[DFT-r2SCAN] SnGe2O6 (space group C2/c, No. 15), Sn-site Ga, sublattice concentration 1/4: substitution energy = 1.90 eV
[DFT-PBE] GaInNSb (space group R3m, No. 160), Ga-site Si, sublattice concentration 1/7: substitution energy = -0.12 eV
[DFT-r2SCAN] MoSSe (space group P-6m2, No. 187), Se-site Cl, sublattice concentration 1/8 (remark: doubtful: it includes the strain energy of another functional's geometry): substitution energy = 0.68 eV
[DFT-r2SCAN] MnRb2S2 (space group Ibam, No. 72), Mn-site Bi, sublattice concentration 1/6 (remark: not the ground state): substitution energy = 2.97 eV
[r2SCAN+rVV10] WMoS3Te (space group P3m1), Br substituting for S (site 2 of 3), under +3% of biaxial strain in the (0001) plane (on the ordered crystal's own axes), 1 in 12 (remark: doubtful: it includes the strain energy of another functional's geometry): substitution energy = 1.58 eV
[PET-OMAD-S (machine-learned potential)] cubic Laves phase Al2Lu (space group Fd-3m, No. 227), Lu-site Sr, sublattice concentration 1/8: substitution energy = 1.12 eV
[MACE-MPA-0 (machine-learned potential)] HfTiCN (space group P4/mmm, No. 123), Ti-site W, sublattice concentration 1/8: substitution energy = 2.33 eV
[SevenNet-0 (machine-learned potential)] MgGe2O5 (space group Pc, No. 7), O-site P (site 2 of 10), sublattice concentration 1/20: substitution energy = 4.60 eV
[DFT-PBE] PtLi2H4 (space group I4/mmm, No. 139), Pt-site Ag, sublattice concentration 1/4 (remark: doubtful: it includes the strain energy of another functional's geometry): substitution energy = 3.09 eV
[DFT-r2SCAN] Zr2Hf2CN3 (space group R-3m, No. 166), Zr-site Ta, sublattice concentration 1/8: substitution energy = 1.93 eV
[SevenNet-l3i5 (machine-learned potential)] MoW2Si6 (space group C2/m, No. 12), Si-site Bi (next to 2 Mo, 5 Si and 3 W), sublattice concentration 1/30: substitution energy = 4.03 eV
[DFT-r2SCAN] Be2Na2O3 (space group P21/c, No. 14), Na-site Ag, sublattice concentration 1/8: substitution energy = 3.01 eV